First-principles data

compound & symmetry & system & method & result \\
\hline
epsilon-Cu3Sb & Pmmn & 121Sb Mössbauer spectrum & r2SCAN & isomer shift against InSb (Sb) 0.10 mm/s; quadrupole coupling (Sb) -4.17 mm/s; field gradient Vzz (Sb) 9.51 ×10²¹ V/m²; field gradient's asymmetry (Sb) 0.44 \\
monoclinic C$_{14}$H$_{4}$Cl$_{2}$N$_{2}$O$_{6}$ & P2$_{1}$/c, No. 14 & - & r²SCAN+rVV10 & electron density of states mass 8.5 m_e; effective density of conduction states at 300 K 6.2e+20 per cm³; distance to the next conduction band 0.00 eV; hole mass 8.6 m_e; hole density of states mass 15 m_e; effective density of valence states at 300 K 1.5e+21 per cm³ \\
monoclinic PtAgLa$_{2}$O$_{6}$ & C2/m, No. 12 & - & r2SCAN & field gradient Vzz (Ag) -4.80 ×10²¹ V/m²; field gradient's asymmetry (Ag) 0.16; field gradient Vzz (La) -15.3 ×10²¹ V/m²; field gradient's asymmetry (La) 0.89; quadrupole coupling size (La) 76.1 MHz; highest NQR line (La) 14.9 MHz \\
tetragonal CrMnMg$_{6}$O$_{8}$ & P4/mmm, No. 123 & - & r²SCAN+U & states at the Fermi level 0.047 per eV per atom \\
Pd12CuAg3 & P4/mmm & - & r2SCAN & resistivity times mean free path along worst axis 9.25 ×10⁻¹⁶ Ω m²; spin polarisation of current 10 % \\
orthorhombic I$_{3}$Cl & Cmc2$_{1}$, No. 36 & - & r²SCAN+rVV10 & electron density of states mass 4.4 m_e; effective density of conduction states at 300 K 2.3e+20 per cm³; distance to the next conduction band 0.53 eV; hole mass 2.0 m_e; hole density of states mass 4.0 m_e; effective density of valence states at 300 K 2e+20 per cm³ \\
triclinic Zn$_{2}$Fe$_{3}$ & P$\bar{1}$, No. 2 & - & r²SCAN + SOC & spin magnetisation 1.45 T \\
triclinic AmPbBa$_{2}$O$_{6}$ & P$\bar{1}$, No. 2 & - & r2SCAN & electrons per atom (filled shells, Ba 5p) 5.9; band centre from the valence band top (filled shells, Ba 5p) -12.09 eV; electrons per atom (filled shells, Pb 6s) 1.0; band centre from the valence band top (filled shells, Pb 6s) -7.97 eV; electrons per atom (filled shells, Pb 6p) 0.9; band centre from the valence band top (filled shells, Pb 6p) -4.52 eV \\
trigonal InCa$_{2}$Cs$_{3}$Cl$_{9}$ & P$\bar{3}$m1, No. 164 & - & r²SCAN+rVV10 & mean Bader basin volume (Cs) 39.6 Å³; mean Bader basin volume (Ca) 12.6 Å³; mean Bader basin volume (In) 18.2 Å³; mean Bader basin volume (Cl) 33.9 Å³ \\
triclinic SnMgGe$_{2}$Cl$_{8}$ & P$\bar{1}$, No. 2 & - & r²SCAN+rVV10 & electron mass (at 18° from [111]) 0.55 m_e; electron mass (at 14° from [1−10]) 2.0 m_e; electron mass (at 16° from [01−1]) 4.0 m_e \\
rhombohedral GaPtRh$_{2}$Sc$_{4}$ & R$\bar{3}$m, No. 166 & - & r2SCAN & interband ε2 (3 eV) 9.0; interband ε2 (5 eV) 13 \\
orthorhombic RhZrSi$_{3}$ & Cmmm, No. 65 & - & r2SCAN & resistivity times mean free path along worst axis 44.4 ×10⁻¹⁶ Ω m² \\
monoclinic PbCaI$_{4}$ & C2/m, No. 12 & - & r²SCAN+rVV10 shifted to the HSE06 gap & onset of direct absorption at 1 per μm 3.66 eV; calculated onset above band gap 0.24 eV; onset of direct absorption at 10 per μm 4.03 eV; direct absorption at 589 nm 0.00 per μm; efficiency of an ideal solar cell 0.5 μm thick by direct absorption 0.8 % \\
tetragonal Cu$_{2}$SrBaS$_{2}$F$_{2}$ & P4mm, No. 99 & - & r2SCAN & bulk over shear modulus 2.10; longitudinal sound speed 4.66 km/s; transverse sound speed 2.51 km/s; mean sound speed 2.80 km/s; Debye temperature 319 K; minimum lattice thermal conductivity 0.79 W/(m K) \\
monoclinic NiCu$_{2}$Se$_{3}$ & Cc, No. 9 & - & HSE06 & calculated band gap 0.00 eV \\
schafarzikite-type MnSb$_{2}$O$_{4}$ & - & - & r²SCAN+U & bulk modulus 47 GPa \\
cubic NbTaTiZr & F$\bar{4}$3m, No. 216 & - & r2SCAN & interband ε2 (0.5 eV) 71; interband ε2 (0.75 eV) 41; interband ε2 (1 eV) 36; interband ε2 (1.25 eV) 30; interband ε2 (1.5 eV) 17; interband ε2 (2 eV) 12 \\
orthorhombic ThAgFrTe$_{3}$ & Cmcm, No. 63 & - & r²SCAN+rVV10 & energy of formation -1.19 eV/atom \\
orthorhombic ZnPt$_{2}$Hf & Pmmn, No. 59 & - & r2SCAN & mean Bader charge (Hf) 1.90 e; mean Bader charge (Pt) -1.13 e; mean Bader charge (Zn) 0.36 e \\
orthorhombic AcO$_{4}$N & Pmmn, No. 59 & - & r2SCAN & electrons per atom (filled shells, Ac 6d) 1.1; band centre from the valence band top (filled shells, Ac 6d) -2.31 eV; electrons per atom (filled shells, Ac 5f) 0.4; band centre from the valence band top (filled shells, Ac 5f) -1.89 eV; electrons per atom (filled shells, N 2p) 1.8; band centre from the valence band top (filled shells, N 2p) -8.54 eV \\
monoclinic Bi$_{3}$PdCa$_{3}$ & C2/m, No. 12 & - & r²SCAN+rVV10 & plasma frequency 2.67 eV; rms Fermi velocity 4.65 ×10⁵ m/s; resistivity times mean free path 33.9 ×10⁻¹⁶ Ω m²; lowest plasma frequency 1.55 eV; highest plasma frequency 3.19 eV; resistivity times mean free path along best axis 24.7 ×10⁻¹⁶ Ω m² \\
orthorhombic TiCrCuS$_{4}$ & Ima2, No. 46 & - & r2SCAN & plasma frequency 0.30 eV; rms Fermi velocity 1.81 ×10⁵ m/s; lowest plasma frequency 0.20 eV; highest plasma frequency 0.39 eV; resistivity times mean free path along best axis 648 ×10⁻¹⁶ Ω m² \\
triclinic CrMgP$_{2}$O$_{7}$ & P$\bar{1}$, No. 2 & - & r²SCAN+U & net moment 0.36 μB/atom \\
tetragonal Cu$_{9}$SrGe$_{4}$ & I4/mcm, No. 140 & - & r2SCAN & permittivity at 633 nm (ε1) -8.6; permittivity at 633 nm (ε2) 32 \\
orthorhombic Sn$_{3}$MgCs$_{2}$Se$_{8}$ & P2$_{1}$2$_{1}$2$_{1}$, No. 19 & - & r²SCAN+rVV10 & electrons per atom (filled shells, Cs 5p) 6.0; band centre from the valence band top (filled shells, Cs 5p) -7.65 eV; electrons per atom (filled shells, Sn 5s) 1.3; band centre from the valence band top (filled shells, Sn 5s) -7.49 eV; electrons per atom (filled shells, Sn 5p) 2.1; electrons per atom (filled shells, Se 4p) 4.7 \\
orthorhombic Au$_{2}$Rb$_{2}$TeSe & Amm2, No. 38 & - & r²SCAN+rVV10 & electron density of states mass 1.0 m_e; effective density of conduction states at 300 K 2.6e+19 per cm³; distance to the next conduction band 0.25 eV; hole mass 0.82 m_e; hole density of states mass 0.97 m_e; effective density of valence states at 300 K 2.4e+19 per cm³ \\
monoclinic GaLaBaS$_{4}$ & P2$_{1}$/m, No. 11 & - & HSE06 & calculated least direct gap 2.75 eV; calculated band gap with spin-orbit coupling 2.49 eV \\
rhombohedral UPa$_{6}$N$_{12}$ & R$\bar{3}$, No. 148 & - & r²SCAN + SOC & valence spin splitting 0.00 meV; valence spin splitting coefficient α 0.00 eV Å; conduction spin splitting 0.00 meV; conduction spin splitting coefficient α 0.00 eV Å \\
tetragonal Pt$_{4}$Ni$_{3}$Cr & I4/mmm, No. 139 & - & r2SCAN & energy of formation -0.21 eV/atom \\
monoclinic PuPtCa$_{2}$O$_{6}$ & C2/m, No. 12 & - & r2SCAN & electron density of states mass 7.5 m_e; effective density of conduction states at 300 K 5.1e+20 per cm³; distance to the next conduction band of its spin 0.00 eV; hole mass 2.5 m_e; hole density of states mass 5.3 m_e; effective density of valence states at 300 K 3e+20 per cm³ \\
Zr2TiNi2Pd2As4 & Pm & - & r2SCAN & plasma frequency 0.85 eV; rms Fermi velocity 1.74 ×10⁵ m/s; resistivity times mean free path 128 ×10⁻¹⁶ Ω m²; lowest plasma frequency 0.51 eV; highest plasma frequency 1.04 eV; resistivity times mean free path along best axis 82.1 ×10⁻¹⁶ Ω m² \\
triclinic CrTiO$_{8}$S & P1, No. 1 & - & r²SCAN shifted to the HSE06 gap & refractive index at 589 nm (at 31° from c) 2.09; refractive index at 589 nm (at 31° from a) 2.12; refractive index at 589 nm (nearly perpendicular to the ac plane) 2.16 \\